We ran TASK on Ga on As's site near the interface of pseudomorphic In0.5Ga0.5As on InP(001) (6.7 Å into the In0.5Ga0.5As from interface 1, at a site bonded to 2 Ga + 2 In) (remark: one site in one model; the same calculation in HSE06 missed its lab check) and found that its defect transition level (0/-1) above EV of In0.5Ga0.5As is 0.34 eV and its defect transition level (-1/-2) above EV of In0.5Ga0.5As is 0.74 eV.
When gaseous Ru(Me-amd)2(CO) (name: carbonylbis(N,N'-dimethylacetamidinato)ruthenium) is calculated with G0W0@ωB97X-D3(BJ)//ωB97X-D3(BJ) (remark: not checked against measurements), the binding energy of occupied level 7, counted from the highest, with levels of like energy grouped is 10.2 eV, the binding energy of occupied level 8, counted from the highest, with levels of like energy grouped is 10.7 eV, the binding energy of occupied level 9, counted from the highest, with levels of like energy grouped is 11.5 eV, the binding energy of occupied level 10, counted from the highest, with levels of like energy grouped is 11.7 eV, the binding energy of occupied level 11, counted from the highest, with levels of like energy grouped is 11.8 eV and the binding energy of occupied level 12, counted from the highest, with levels of like energy grouped is 13.4 eV.
When gaseous RuH2(CO)3 (name: tricarbonyldihydridoruthenium) is calculated with G0W0@ωB97X-D3(BJ)//ωB97X-D3(BJ) (remark: not checked against measurements), the binding energy of occupied level 13, counted from the highest, with levels of like energy grouped is 35.2 eV.
When a normal Si–O bond close to the interface of HfO2/SiO2 on Si(110) (1.0 Å into the amorphous SiO2 from interface 1, the upper (110) face of Si against SiO2, total charge 0, reaction: among the atoms of Si-O + HF, a step that breaks O-H and F-H and forms O-H, Si-F, O-Hf and Si-F) is calculated with r2SCAN+rVV10 (remark: one path at one site in one model; a more direct path may be much lower; not checked against measurements), the barrier for the forward reaction is 0.88 eV and the activation energy of the reverse reaction is 0.44 eV.
When the initial intermediate in aqueous-phase Ta–O bond breaking by HF in the TaO(OH)2–OTaO(OH)2 cluster model of Ta2O5 (6 further explicit waters, etchant at 1 mol/L, a path on which the metal first binds the new group; at this point: with the bond whole and a new group other than water on the metal) is calculated with B3LYP-D4/C-PCM, the tantalum–oxygen separation along the bond to the leaving group is 1.906 Å, the interatomic distance between Ta and F in the new bond is 1.971 Å and the bond angle between the newly attached and departing groups is 163 °.
When Ti(OH)Cl3 + H2O → Ti(OH)2Cl2 + HCl (gas-phase protonolysis) is calculated with ωB97M-V//ωB97X-D3(BJ) (remark: this method missed its lab check on activation energies), the singlet TS enthalpy relative to isolated reactants (T = 298 K) is 32.8 kJ mol⁻¹.
When Si_i migration in Hf in #194 is calculated with optB86b-vdW on r2SCAN geometries (remark: not checked against measurements; activation energies built on it missed their lab check), the barrier to migration parallel to the (001) plane is 0.86 eV and the migration barrier in all three dimensions is 1.28 eV.
When a complex of a phosphorus substitutional on nitrogen and fluorine at an interstitial site (P_N–F_i) in GaN (charge -1, Cs symmetry, atom: the defect's F, with 3 Ga, 3 N and 1 P as neighbours) is calculated with r²SCAN (remark: the structure may be metastable in r2SCAN), the maximum eigenvalue of the atom's 3×3 on-site Hessian block (all other atoms frozen) is 17.0 eV/Å², the on-site force constant along the intermediate principal axis (all other atoms fixed) is 15.0 eV/Å² and the on-site force constant along the softest direction (all other atoms fixed) is 10.1 eV/Å².
We ran GGA-PBEsol on the band of the W-F stretch of F bonded to W (mixed with the bend of OH bonded to two Zn; the lower in wavenumber of 2 such; 2 modes per cell) at the reacting site after the step O-H* + WF6 → O-WF5* + HF on amorphous InGaZnO4 with 6.9 OH/nm² (1.2 nm² surface cell) (remark: such values missed their lab check in r2SCAN+rVV10; one small patch, and a learned potential made the glass; the product may have lower forms) and found that its harmonic vibrational frequency (intensity-weighted average) is 644 cm-1.
When Al(CH2CHCH2)(C2H5)(a) → Al(C2H5)(a) + CH2CHCH2(a) at the Al-terminated Ni2Al3(10-11) surface is calculated with harmonic transition-state theory on r2SCAN+rVV10//rev-vdW-DF2 (remark: the same calculation in rev-vdW-DF2 missed its lab check on barriers; the saddle has no imaginary mode on a rigid slab), the 200 °C forward rate constant, log10(k/s⁻¹) is 11.4, the 300 °C forward rate constant, log10(k/s⁻¹) is 11.6, the 400 °C forward rate constant, log10(k/s⁻¹) is 11.7 and the log10(k_rev/s⁻¹) at 300 °C, per site at unit coverages is 7.6.
When the reaction SiO* → O* + Si* on Si-terminated Mo3Si(110) precovered with 17.7 Si per nm² (1.35 nm² cell) is calculated with harmonic transition-state theory on r2SCAN+rVV10//rev-vdW-DF2 (remark: the same calculation in rev-vdW-DF2 missed its lab check on clean surfaces' barriers; the barrier may be too high, as the path starts above the reactants' lowest state; the search may have missed a lower arrangement of the layer), the log10 of the reactive sticking coefficient at 300 °C is 0.0.
When the reaction SiH2Cl2(g) + H* → SiH2Cl* + HCl(g) (exchange with a surface group; the molecule's Si atom gives one of its own H atoms to the leaving group, and takes the surface's) at a surface Si atom on H-terminated 4H-SiC(11-20) (cell area 1.07 nm²) is calculated with transition-state theory on HSE06-D3(BJ)//r2SCAN+rVV10 (remark: not checked against measurements; a lower path may exist), the log10 reaction rate (s⁻¹ per free site, from the gas, 1 Torr, 1100 °C) is -4.6, the log10 reaction rate (s⁻¹ per free site, from the gas, 1 Torr, 1350 °C) is -3.3, the log10 reaction rate (s⁻¹ per free site, from the gas, 1 Torr, 1600 °C) is -2.3 and the log10 surface reaction rate constant (s⁻¹, from the adsorbed state, 1100 °C) is 4.3.
We ran r²SCAN on tin segregated at the Cu(111)∥Mo(110) coincidence interface (solute on the most open Cu site, interfacial coverage 1 atom / 1.11 nm², surface cells matched 10:8, rotation 5.3°, Mo strained 0.3% and -1.7%) (remark: not checked against measurements; an idealized interface, with no sites tried inside the Mo) and found that its energy of the segregated solute minus that of the solute on a substitutional site in bulk Cu is -0.38 eV.
We ran RPBE on r2SCAN geometries on the recoil ejection of AsS from the surface of GaAs(100)-(2×2), ending in As-S pairs (kick along the outward normal to the group AsS as a whole with ligands that it shared with its neighbours, which has 2 As-Ga and 2 S-Ga bonds to the surface and whose As is outermost, 1.28 nm² cell at 0 K) (remark: not checked against measurements) and found that its ΔE for removal of neutral AsS to infinity (all atoms frozen) is 5.83 eV.
We ran PBEsol on HSE06 geometries on Cu on Ge's site in rutile GeO2 in P42/mnm (charge -2, spin 1/2, about C2h symmetry, nucleus: Ge with 6 O at 1.83 to 1.96 Å, 3.38 Å from the atom with the most spin, mean of 2 alike) (remark: the isotropic part lacks core polarization) and found that its isotropic component of the germanium-73 hyperfine tensor is -1.94 MHz and its uniaxial part (A∥ − A_iso)/2 of the Ge-73 hyperfine tensor is -0.25 MHz.
We ran ωB97M-V//ωB97X-D3(BJ) on the gas-phase dissociation Pd(OH)(hfac)⁻ → Pd(OH) + hfac⁻ (hfac: hexafluoroacetylacetonato) (remark: not checked against measurements) and found that its ΔE_diss(0 K) is 1.74 eV.